Calculated properties

| formula | symmetry | method | energy of formation [eV per atom] |
|---|---|---|---|
| Ba2SrY2Cu2PtO10 | C2/m | r2SCAN | -2.43 |